## CuSnO3 in Pnma
r²SCAN results
volume: 11.0 Å³ per atom

## cubic Sc-Rh-Ni-Li compound ScRhNiLi in F-43m, cubic
HSEsol results
lowest optical phonon at the zone centre (negative if imaginary): 160.7 cm⁻¹

## monoclinic Cu2MgSiSe2Te2 in C2, monoclinic
LDA results
remark: doubtful: it includes the strain energy of another functional's geometry
formation energy: -0.36 eV per atom

## orthorhombic cesium gold bromide (Cs4AuBr3) in Cmmm, orthorhombic
vdW-DF-cx results
volume: 46.3 Å³ per atom

## tetragonal titanium tin oxide (TiSnO4) in I41md, tetragonal
r2SCAN+D3(BJ) results
volume: 11.2 Å³ per atom

## monoclinic Y-Zn-Al compound Y2ZnAl6 in C2/m, monoclinic
HSE06 results
volume: 19.2 Å³ per atom

## monoclinic yttrium gold sulfide (YAuS2) in P2/m, monoclinic
PBEsol results
remark: doubtful
mean electronic relative permittivity: 9.914
long-wavelength refractive index (mean over directions): 3.149

## Mn6Zn2CN in Fm-3m
PBEsol results
bulk modulus: 219 GPa